Calculated properties

- B2H6 on an a-Al2O3 surface with an OH density of 7.2 nm⁻², adsorbed without dissociation, 0.90/nm²: r2SCAN+rVV10 (remark: one small patch, and a learned potential made the glass; the surface is metastable, as it has a lower form; at best metastable, as a reacted form is lower in r2SCAN+rVV10) Bader charge on the adsorbate (net, positive for electron loss) -0.02 e, VL shift upon adsorption 0.11 eV
- Pca2_1 HfO2 (011) slab in vacuum (8 cation layers), c as the polar axis, O exchanged for F on the negative surface and F⁻ adsorbed on the positive surface, 1 of each per 1×2 cell of area 74 Å²: PBEsol on r2SCAN+rVV10 geometries (remark: not checked against measurements) total energy of the corresponding bulk phase relative to the bulk m-phase (P21/c) 60.0 meV per cation, vacuum level of the positively polarized surface relative to the negatively polarized surface -0.36 eV
- the gas-phase dissociation C6F14 → n-C4F9 + C2F5, parent molecule: perfluorohexane: r2SCAN-D4//ωB97X-D3(BJ) (remark: not checked against measurements) 0 K bond dissociation energy 3.32 eV
- melt-quenched amorphous InGaZnO4 (quench rate 270 K/ps), In atom (bonded to 5 O at 2.08 to 2.24 Å), defect-free, melt-quenched sample 8: LAK on r2SCAN geometries (remark: such values missed their lab check, which had only other elements; a learned potential made the glass) indium-115 quadrupolar coupling C_Q 232 MHz